First-principles data

Within r2SCAN+D3(BJ), monoclinic ordered MoSe0.5Te1.5 (space group Pm, #6) (-3% uniaxial strain along [100]) is found to have a lowest optical phonon frequency at Γ (imaginary shown as negative) of 99.41 cm-1.
monoclinic In2GaAlSe4 (space group C2, #5) was studied in HSE06 hybrid DFT, where its lowest optical phonon frequency at Γ (imaginary shown as negative) equals 20.40 cm-1.
Within DFT (PBEsol), rhombohedral CaLuTeSe (space group R3m, #160) is found to have a lowest optical phonon frequency at Γ (imaginary shown as negative) of 117.4 cm-1, a basal-plane ρ_e-ph at room temperature of 27.74 μΩ·cm, a ρ_c (phonon-limited, 300 K) of 45.97 μΩ·cm, a total EPC strength λ of 0.382 and an electronic mean free path ℓ at room temperature of 6.449 nm.
LaGe2TaO8 (space group I-4m2) was studied in PET-OMat-S (machine-learned potential), where its lowest optical phonon frequency at Γ (imaginary shown as negative) equals 78.53 cm-1, its directionally averaged lattice thermal conductivity κ_L at room temperature equals 3.704 W/(m·K), its κ_lat ⊥ c at room temperature equals 3.369 W/(m·K), its κ_L along the c axis at room temperature equals 4.373 W/(m·K) and its mean phonon thermal conductivity κ_ph at room temperature, excluding phonon-isotope scattering equals 3.712 W/(m·K).
trigonal InSbSSe2 (space group P3m1, #156) was studied in HSE06+D3(BJ), where its lowest optical phonon frequency at Γ (imaginary shown as negative) equals 45.42 cm-1.
Within DFT (PBEsol), CsHS (space group P21/m) (+1% biaxial strain in the (010) plane) is found to have a lowest optical phonon frequency at Γ (imaginary shown as negative) of 16.82 cm-1, a relative permittivity ε_r (electronic contribution, averaged over directions) of 2.963 and an orientationally averaged refractive index in the long-wavelength limit of 1.721.
tetragonal MgYCu2 (space group P4/mmm, #123) was studied in PET-OMat-S (machine-learned potential), where its lowest optical phonon frequency at Γ (imaginary shown as negative) equals 101.6 cm-1.
rhombohedral Y2GaTe (space group R-3m, #166) was studied in PET-MAD-S 1.6 (machine-learned potential), where its lowest optical phonon frequency at Γ (imaginary shown as negative) equals 103.2 cm-1.
Within r2SCAN meta-GGA, LaYBi2 (space group R-3m) is found to have a lowest optical phonon frequency at Γ (imaginary shown as negative) of 82.50 cm-1.
Within DFT (PBEsol), Sr2Mg2Ag2Si3Ge (space group C2) is found to have a lowest optical phonon frequency at Γ (imaginary shown as negative) of 83.14 cm-1.
Within DFT (PBEsol), tetragonal CuGa3As2Te2 (space group P-4m2, #115) (+1% biaxial strain in the (110) plane, other dimensions held) is found to have a lowest optical phonon frequency at Γ (imaginary shown as negative) of 49.12 cm-1.
hexagonal Sc3IrGa2Al3 (space group P-62m, #189) was studied in PET-OMat-S (machine-learned potential), where its lowest optical phonon frequency at Γ (imaginary shown as negative) equals 120.2 cm-1.
Within r2SCAN+D3(BJ), monoclinic AuAsCO (space group P21/m, #11) is found to have a lowest optical phonon frequency at Γ (imaginary shown as negative) of 37.82 cm-1, a relative permittivity ε_r (electronic contribution, averaged over directions) of 5.531 and an orientationally averaged refractive index in the long-wavelength limit of 2.352.
orthorhombic Rb2PdF3Cl (space group Amm2, #38) (+2.25% shear strain between [001] and [010]) was studied in DFT (PBEsol), where its lowest optical phonon frequency at Γ (imaginary shown as negative) equals 66.32 cm-1.
Within MACE-MPA-0+D3(BJ) (machine-learned potential), Sb4Se4BrCl3 (space group P3m1) is found to have a lowest optical phonon frequency at Γ (imaginary shown as negative) of 47.94 cm-1.
orthorhombic InAuSb2 (space group Cmmm, #65) was studied in PET-MAD-S 1.6 (machine-learned potential), where its lowest optical phonon frequency at Γ (imaginary shown as negative) equals 46.95 cm-1.
Within DFT (PBEsol), GaN (space group R3m) (-1.6% biaxial strain in the (0001) plane) is found to have a lowest optical phonon frequency at Γ (imaginary shown as negative) of 85.88 cm-1, a relative permittivity ε_r (electronic contribution, averaged over directions) of 5.861, an orientationally averaged refractive index in the long-wavelength limit of 2.421 and a birefringence n_∥ − n_⊥ relative to the optic axis of 0.050. As measured, unstrained GaN (P63mc) has an electronic permittivity of 5.35. As measured, unstrained GaN (wurtzite, P63mc) has a refractive index of 2.35 (at 1000 nm).
Within DFT (PBEsol), hexagonal dipotassium diselenide (KSe) (space group P63/mmc, #194) (on the lattice of KTe) is found to have a lowest optical phonon frequency at Γ (imaginary shown as negative) of 22.30 cm-1.
cubic Sc6Al2O (space group Fm-3m, #225) was studied in HSE06 hybrid DFT, where its lowest optical phonon frequency at Γ (imaginary shown as negative) equals 103.5 cm-1.
Within PET-OMat-S+D3(BJ) (machine-learned potential), CsSrSb (space group P4/nmm) is found to have a lowest optical phonon frequency at Γ (imaginary shown as negative) of 37.06 cm-1, a directionally averaged lattice thermal conductivity κ_L at room temperature of 1.082 W/(m·K), a κ_lat ⊥ c at room temperature of 1.246 W/(m·K), a κ_L along the c axis at room temperature of 0.754 W/(m·K) and a mean phonon thermal conductivity κ_ph at room temperature, excluding phonon-isotope scattering of 1.084 W/(m·K).
Within r2SCAN meta-GGA, orthorhombic ordered Sn0.125Ge0.625Si0.25 (space group Amm2, #38) is found to have a lowest optical phonon frequency at Γ (imaginary shown as negative) of 52.35 cm-1.
Within vdW-DF2, orthorhombic GaAl3N3P (space group Amm2, #38) is found to have a lowest optical phonon frequency at Γ (imaginary shown as negative) of 118.5 cm-1.
orthorhombic Ni3Zn2Al (space group Cmmm, #65) was studied in HSE06 hybrid DFT, where its lowest optical phonon frequency at Γ (imaginary shown as negative) equals 141.9 cm-1.
Within r2SCAN meta-GGA, rhombohedral Sr4N2ClI (space group R-3m, #166) is found to have a lowest optical phonon frequency at Γ (imaginary shown as negative) of 44.42 cm-1, a directionally averaged lattice thermal conductivity κ_L at room temperature of 2.971 W/(m·K), a κ_lat ⊥ c at room temperature of 3.777 W/(m·K), a κ_L along the c axis at room temperature of 1.359 W/(m·K) and a mean phonon thermal conductivity κ_ph at room temperature, excluding phonon-isotope scattering of 2.991 W/(m·K).